compound & space group & system & method & remark & result \\
\hline
hexagonal tungsten disulfide & P-6m2, No. 187 & tungsten-on-sulfur antisite defect (W_S), Wyckoff site 2h, x = 1/3, y = 2/3, z = 0.08 & DFT-HSE06 & further charges may be stable & E(1+/0) - E_VBM 0.79 eV; E_CBM - E(1+/0) 0.90 eV \\
orthorhombic antimony trioxide & Pccn, No. 56 & copper interstitial (Cu_i) & r²SCAN with HSE06 band edges & - & E(3+/2+) - E_VBM 0.00 eV; E_CBM - E(3+/2+) 3.19 eV; E(2+/1+) - E_VBM 0.74 eV; E_CBM - E(2+/1+) 2.45 eV; E(1+/1−) - E_VBM 2.55 eV; E_CBM - E(1+/1−) 0.64 eV \\
cubic hafnium disulfide & Fd-3m, No. 227 & iron dopant on a hafnium site (Fe_Hf) & r²SCAN with HSE06 band edges & further charges may be stable & E(1−/2−) - E_VBM 1.25 eV; E_CBM - E(1−/2−) 0.18 eV \\
ZrO2 & Pca21 & Al on Zr's site, in the growth that favours it most & r²SCAN with HSE06 band edges & further charges may be stable & defect formation energy with E_F halfway between the VBM and CBM 1.09 eV \\
tetragonal intermetallic CaCu4Al8 & I4/mmm, No. 139 & (110) surface, outermost layer a half layer of CaCu2, subsurface 2 Al & DFT-r2SCAN & - & work function Φ 3.38 eV \\
hexagonal lanthanum palladium antimonide (LaPdSb) & P6_3/mmc, No. 194 & (10-10) surface, outermost layer a half layer of La, subsurface PdSb & r²SCAN+rVV10 & - & work function Φ 1.76 eV \\
double perovskite Ba2CoO6W & - & (110) surface, outermost layer 2 O, subsurface Ba2CoWO2 & r²SCAN+U & - & surface energy 1.02 J/m^2 \\
tetragonal CuMnO3SSr2 & P4/nmm, No. 129 & dilute Ti impurity & DFT-r2SCAN & it replaces Mn; with a chemical potential of -2.03 eV for the replaced atom & solution energy relative to the elemental solute -6.11 eV \\